compound, symmetry, case, method, computed energy gap [eV]
cubic CsHgRbTe, F4̄3m, -, DFT-HSE06, 2.5
orthorhombic AlN₂Nb₂V, Imm2, -, HISS, 0.0
chalcopyrite BeSiN2, I-42d, -, RS-DDH, 5.4
NbSe, P63/mmc, on the lattice of NbS, DFT-HSE06, 0.0
Ga2AlNSb2, Imm2, -, r2SCAN+SOC, 0.0
orthorhombic C₂Ge₂Pb₃Sn, Pmm2, (001)-plane biaxial strain: +0.8%, optB88-vdW, 0.0
rhombohedral Al₃In₄NP₆, R3m, using the Ga₄Al₃NP₆ cell parameters, DFT-HSE06, 0.6
trigonal HfSe₆Zr₂, P3̄1m, -, rVV10, 0.3